red lead (Pb₃O₄) (Pbam), As substituting for Pb (As_{Pb}) (site 1 of 2), 1 out of 12
functional: DD-r²SCANH
remark: doubtful: a missing or small moment may come from starting with too little spin, or none
theoretical largest Eg near the Fermi energy: 0.717 eV
theoretical HOMO-LUMO gap: 0.000 eV
M_tot per cell: 0.000 μ_B
largest local spin magnetic moment μ_spin: 0.000 μ_B
measured: undoped Pb3O4 (red lead, P42/mbc): band gap = 2.14 eV

WRu₄Al₃ (I4/mmm), neutral W vacancy defect (Vac_{W}), cell size N_atoms = 32
functional: HSE06
electronic DOS in a window of about ±0.4 eV centered on the Fermi energy: 0.468 states/eV per atom

ScPt₂Zn (P4/mmm), (1 1 0) surface, film thickness 7.0 Å
functional: HSE06
E_vac − EF: 4.3 eV

Zr₅NbC₆ (C2/m), (0 1 0) surface, film thickness 9.8 Å
functional: PBEsol
electronic DOS in a window of about ±0.2 eV centered on the Fermi energy: 0.389 states/eV per atom

NaPbIrH₆ (F4̄3m)
functional: HSE06
remark: doubtful
harmonic mean of the directional hole effective masses: 1.039 mₑ

Si11C (Pmm2)
functional: PBEsol
lattice constant a: 3.701 Å
cell length b: 11.24 Å
cell parameter along the c axis: 5.227 Å

ZrCu₄Zn (F4̄3m), neutral antisite Zr on the Cu sublattice (Zr_{Cu}), 24-atom supercell, referenced to the pure elements
functional: PET-OMat-S (machine-learned potential)
formation energy: 1.8 eV

W₂RuNi (I4/mmm), (1 0 0) surface, film thickness 5.7 Å
functional: MS1
electronic DOS in a window of about ±0.2 eV centered on the Fermi energy: 0.931 states/eV per atom

Y₄Au₃Al (Pmm2), neutral Y vacancy defect (Vac_{Y}) (next to 4 Al and 3 Au), cell size N_atoms = 32
functional: r²SCAN
electronic DOS in a window of about ±0.4 eV centered on the Fermi energy: 0.752 states/eV per atom

YScCr2O8 (I-4m2), (100) surface, 10.4 Å film
functional: r²SCAN
E_vac − EF: 5.5 eV

MnV₂ZrO₆ (R3), neutral antisite Mn on the Zr sublattice (Mn_{Zr}), cell size N_atoms = 40
functional: HSE06
remark: doubtful
theoretical largest Eg near the Fermi energy: 0.734 eV

TiPtS₃Se (Cm), neutral Pt vacancy defect (Vac_{Pt}), 36-atom supercell, referenced to the pure elements
functional: HSE06+D3(BJ)
remark: doubtful: it includes the strain energy of another functional's geometry
formation energy: 3.4 eV

MgAg₂GeSe₄ (I4̄)
functional: HSE06
CBM effective mass: 0.15 mₑ

Na₂SrO₂ (P3̄m1), (112̄0) surface, film thickness 9.4 Å
functional: HSE06
average nearest-neighbor distance: 2.320 Å
slab thickness between the outermost nuclei: 7.697 Å
minimum interatomic distance: 2.207 Å

MgLa₄Zn (P4/mmm), Ca substituting for Mg (Ca_{Mg}), 1 out of 4
functional: MS0
remark: doubtful: it includes the strain energy of another functional's geometry
ΔE_sub: 0.8 eV

antiperovskite Ca₃SnO, Bi substituting for Sn (Bi_{Sn}), 1 out of 8
functional: PBEsol
remark: doubtful
ΔE_sub: 0.0 eV